Simulation summary

pair of bare Mo(110) and, as its reference, amorphous SiO$_{2}$ with 4.1 OH/nm², initial uptake of TaCl5 after the inhibitor aniline (100 Pa; a full layer wherever it stays), precursor pressure of 10 Pa by transition-state theory on r2SCAN+rVV10 (no better than guessing on published processes) (remark: this method missed its lab check on sticking probabilities; first steps on ideal surfaces, not a film's selectivity; one patch of a glass that a learned potential made; the slab has a lower form; this approach missed its lab check on selectivity) -> log10(R_Mo(110)/R_SiO$_{2}$) for uptake at 250 °C -7.2, log10(R_Mo(110)/R_SiO$_{2}$) for uptake at 400 °C -6.5, log10(R_Mo(110)/R_SiO$_{2}$) for uptake at 550 °C -5.9